Computed values

Crystal  Case  Functional  Remark  gas-phase electronic energy component of the Gibbs free energy of activation at 25 °C [kJ/mol]  Continuum solvation contribution to ΔG‡ at 25 °C [kJ/mol]  ZPE correction to the activation free energy at 25 °C [kJ/mol]  Thermal enthalpy part of the Gibbs energy barrier at 25 °C [kJ/mol]  Entropic contribution (−TΔS‡) to the Gibbs free energy of activation at 25 °C [kJ/mol]
HCl attack on an YCl2(H2O)-OY(OH)2(H2O) cluster representing Y2O3 with Y–O bond rupture in aqueous medium  3 extra explicit H2O, [preassociated etchant] = 1 M, via initial coordination of the entering group to the metal  ωB97M-V/SMD//B3LYP-D4  this method missed its lab check; the metal has fewer neighbors than in many solids, so may react far more easily than its film; the metal may hold too few waters; ωB97M-V's barriers on metals are below measured ones; forms with a further bridge, which can be much lower, were left out  -96.7  167.8  0.6  -3.5  3.6
aqueous-phase NH2O⁻ attack cleaving the B–O linkage of a B(OH)2-OSi(OH)3 cluster representing borosilicate glass  1 M etchant, 3 more waters treated explicitly, associative channel  ωB97M-V/SMD//B3LYP-D4  this method missed its lab check  54.5  -7.0  -3.3  0.2  0.7
cleavage of the Si–C bond in Si(OSiH3)3-CH3, a molecular model of low-k organosilicate glass, by the F⁻ ion in water  1 M etchant, 3 more waters treated explicitly, associative channel  ωB97M-V/SMD//B3LYP-D4  this method missed its lab check; B3LYP-D4 and ωB97M-V disagree, so the saddle may be misplaced  40.9  66.5  7.9  -9.5  82.4
splitting of Si(OH)3–CH3 (a cluster mimicking low-k organosilica) at the Si–C bond by H3PO4 under aqueous conditions  with 3 extra water molecules treated explicitly, 1 mol L⁻¹ etchant, via a dissociative pathway  ωB97M-V/SMD//B3LYP-D4  this method missed its lab check  11.9  103.2  0.1  -4.4  62.4
the aqueous cleavage of the Si-O bond of Si(CH3)(OH)2-OSiH3 (a cluster model of a low-k organosilicate) by H2SO4  3 further explicit waters, etchant at 1 mol/L, its parts already together, associative path  ωB97M-V/SMD//B3LYP-D4  this method missed its lab check  -100.0  118.8  4.9  -1.0  58.7
the aqueous oxidation of the Si-Ge bond of SiH2(OH)-Ge(SiH3)3 (a cluster model of SiGe) by peracetic acid  3 further explicit waters, etchant at 1 mol/L, multistep oxidation  ωB97M-V/SMD//B3LYP-D4  this method missed its lab check; ωB97M-V's barriers for Ge and SiGe are far above those from measured etch rates  1.4  4.6  7.9  -4.3  66.0
aqueous cleavage of the Si-O bond of Si(OH)2-O in the ring Si(OH)2O(Si(OH)2O)3 (a cluster model of SiO2) by H3PO4  1 M etchant, 3 more waters treated explicitly, associative channel  ωB97M-V/SMD//B3LYP-D4  this method missed its lab check  74.2  -12.5  -2.0  -3.0  7.1
NH3 attack on a Si(OH)F2-OSiH3 cluster representing SiO2 with Si–O bond rupture in aqueous medium  1 M etchant, 3 more waters treated explicitly, associative channel  ωB97M-V/SMD//B3LYP-D4  this method missed its lab check  58.1  18.5  -8.9  -6.3  16.5
aqueous oxidation of the Si-Si bond of SiF-Si across the dimer of a nine-atom cage cut from Si(100) and capped with H (a cluster model of silicon) by H2O2  with 3 extra water molecules treated explicitly, 1 mol L⁻¹ etchant, oxidation via a multistep mechanism  ωB97M-V/SMD//B3LYP-D4  this method missed its lab check  4.4  23.9  1.0  -1.6  58.1
the aqueous cleavage of the Si-Si bond of Si(OH)3-SiH3 (a cluster model of silicon) by OH⁻  3 further explicit waters, etchant at 1 mol/L, associative path  ωB97M-V/SMD//B3LYP-D4  this method missed its lab check  16.9  23.3  -1.2  -3.9  10.4
HCl attack on a Ge(OH)3-OGeH3 cluster representing GeO2 with Ge–O bond rupture in aqueous medium  1 M pre-complexed etchant, +3 explicit H2O, associative route  ωB97M-V/SMD//B3LYP-D4  this method missed its lab check  -110.3  72.7  9.5  1.8  51.8
aqueous cleavage of the Si-Si bond of SiH2(OH)-SiH2CH3 (a cluster model of carbon-doped silicon) by HF2⁻  1 M etchant, 3 more waters treated explicitly, associative channel  ωB97M-V/SMD//B3LYP-D4  this method missed its lab check  -52.3  80.0  7.0  -2.4  57.1
HF attack on cyclic Si(OH)2O(SiH2O) (a molecular model of strained SiO2) in aqueous solution with cleavage of the Si–O bond at Si(OH)2-O  1 M etchant, 3 more waters treated explicitly, associative channel  ωB97M-V/SMD//B3LYP-D4  this method missed its lab check  -12.0  -13.4  4.3  -0.9  51.8
aqueous cleavage of the Si-O bond of Si(CH2SiH3)(OH)2-OSiH3 (a cluster model of a low-k film or a silane's monolayer) by H3PO4  1 M etchant, 3 more waters treated explicitly, associative channel  ωB97M-V/SMD//B3LYP-D4  this method missed its lab check  -27.0  47.0  3.5  -6.2  71.2
NH3 attack on a Ti(OH)3-OTi(OH)3 cluster representing TiO2 with Ti–O bond rupture in aqueous medium  3 additional explicit waters, etchant concentration 1 mol/L, via initial coordination of the entering group to the metal  ωB97M-V/SMD//B3LYP-D4  this method missed its lab check; the metal has fewer neighbors than in many solids, so may react far more easily than its film; the metal may hold too few waters; ωB97M-V's barriers on metals are below measured ones; forms with a further bridge, which can be much lower, were left out  61.1  -4.7  -7.3  -2.2  6.8
HF attack on a GeH2(OH)-SnH3 cluster representing GeSn with Ge–Sn bond rupture in aqueous medium  1 M etchant, 3 more waters treated explicitly, associative channel  ωB97M-V/SMD//B3LYP-D4  this method missed its lab check  75.9  -1.0  -6.0  1.1  44.7
the aqueous cleavage of the Si-Si bond of SiH2(OH)-SiH2OH (a cluster model of silicon) by F⁻  3 further explicit waters, etchant at 1 mol/L, associative path  ωB97M-V/SMD//B3LYP-D4  this method missed its lab check  -95.4  86.2  12.4  -5.0  64.3
the aqueous cleavage of the Si-N bond of Si(OPO(OH)2)(OH)2-NHSiH3 (a cluster model of nitride in phosphoric acid) by F⁻  3 further explicit waters, etchant at 1 mol/L, associative path  ωB97M-V/SMD//B3LYP-D4  this method missed its lab check; ωB97M-V's Si-N barriers are far below those from measured etch rates  128.1  -88.4  -6.1  -2.7  6.9
the aqueous oxidation of the Ge-Ge bond of GeH2(GeH3)-GeH3 (a cluster model of germanium) by Cl2  3 further explicit waters, etchant at 1 mol/L, one-step oxidation  ωB97M-V/SMD//B3LYP-D4  this method missed its lab check; ωB97M-V's barriers for Ge and SiGe are far above those from measured etch rates  103.0  -54.9  4.0  3.1  48.4
the aqueous cleavage of the Si-O bond of SiF3-OSiH3 (a cluster model of SiO2) by NH3  3 further explicit waters, etchant at 1 mol/L, associative path  ωB97M-V/SMD//B3LYP-D4  this method missed its lab check  75.5  17.3  -12.6  4.2  -9.1
aqueous cleavage of the Ge-Ge bond of GeH2(GeH3)-GeH3 (a cluster model of germanium) by water (helped by F⁻)  3 additional explicit water molecules, 1 M etchant, direct pathway without adduct formation  ωB97M-V/SMD//B3LYP-D4  this method missed its lab check; ωB97M-V's barriers for Ge and SiGe are far above those from measured etch rates  74.7  34.7  -11.0  0.2  52.4
aqueous reaction in which H2O2 combined with NH3 oxidizes the silicon–silicon bond of Si(OH)3-SiH3 (a molecular model of silicon)  microsolvated by 3 additional waters, 1 M etchant with its components preassociated, oxidation via a stepwise route  ωB97M-V/SMD//B3LYP-D4  this method missed its lab check  -11.0  -4.1  13.9  -2.9  60.0
Si–Si bond cleavage by aqueous OH⁻ at the (100)-like Si(OH)F-Si edge site of the H-terminated Si10 cage cluster  1 M etchant, 3 more waters treated explicitly, associative channel  ωB97M-V/SMD//B3LYP-D4  this method missed its lab check  22.8  31.9  -3.6  -6.2  14.4
aqueous cleavage of the Ge-N bond of Ge(OH)3-NHGeH3 (a cluster model of germanium oxynitride) by HF  1 M etchant, 3 more waters treated explicitly, associative channel  ωB97M-V/SMD//B3LYP-D4  this method missed its lab check  73.5  -23.5  -7.1  0.2  -1.6